{"formula": "Ni3Au2CuSn6", "sg": "P-31m", "case": "(10-10) surface, 18.3 Å film", "xc": "N12", "density of states within about 0.2 eV of the Fermi level [states/eV per atom]": 0.513}
{"formula": "NdRh2B2C", "sg": "I4/mmm", "case": "(100) facet, 3.8 Å slab", "xc": "r²SCAN", "work function [eV]": 3.8}